- Cd6Se5Te (#156): revPBE (remark: doubtful: it includes the strain energy of another functional's geometry) enthalpy of formation -0.55 eV per atom
- TaMoS4 (#187): PBE+D3(BJ) enthalpy of formation -1.07 eV per atom
- SmTiCo11 (#44): PBE enthalpy of formation -0.11 eV per atom
- LaRu3Si2 (#191), initial space group P63/mcm: SevenNet-0 (machine-learned potential) enthalpy of formation -0.68 eV per atom
- TaMoCN (#174): vdW-DF2 (remark: doubtful: it includes the strain energy of another functional's geometry) enthalpy of formation -0.50 eV per atom
- CsRb3H2Br2 (I4/mmm): SevenNet-0 (machine-learned potential) enthalpy of formation -0.96 eV per atom
- Hg2Sb2Te5 (#164): r²SCAN+rVV10 (remark: doubtful: it includes the strain energy of another functional's geometry) enthalpy of formation -0.10 eV per atom
- CaHfH6 (#166): PBEsol (remark: doubtful: it includes the strain energy of another functional's geometry) enthalpy of formation -0.42 eV per atom
- Rb6Cr2O7 (P21/c): PBE+U enthalpy of formation -1.89 eV per atom
- zinc-blende SiGe (#216): PBEsol enthalpy of formation 0.01 eV per atom
- HfMoS4 (P-6m2): r²SCAN+D3(BJ) enthalpy of formation -1.27 eV per atom
- Li2Zn2InSb (#160): LDA enthalpy of formation -0.21 eV per atom